DFT results

Within HSE06, Cr replacing Zr (Cr_Zr) in m-ZrO2 (charge -2, spin 2, about C1 symmetry, nucleus: O with 1 Cr at 2.00 Å and 2 Zr at 2.00 to 2.10 Å, 2.0 Å from the atom with the most spin) is found to have a ¹⁷O Fermi contact term of 3.02 MHz, an anisotropic ¹⁷O hyperfine coupling constant b (A∥ = a + 2b) of 0.25 MHz, a ¹⁷O NQCC of -0.61 MHz, a η_EFG of 0.67, a spin density integrated over the atom's Voronoi cell of 0.027 electrons and a site-projected net spin of s character (PAW sphere) of -0.002 electrons.

Ir replacing Ge (Ir_Ge) in rutile GeO2 (charge 0, spin 1/2, about D2h symmetry, nucleus: O with 3 Ge at 1.88 to 1.91 Å, 3.93 Å from the atom with the most spin, mean of 8 alike) was studied in HSE06, where its ¹⁷O Fermi contact term equals -0.81 MHz, its anisotropic ¹⁷O hyperfine coupling constant b (A∥ = a + 2b) equals -0.48 MHz, its ¹⁷O NQCC equals 8.00 MHz, its η_EFG equals 0.09, its spin density integrated over the atom's Voronoi cell equals 0.002 electrons and its site-projected net spin of p character (PAW sphere) equals 0.001 electrons.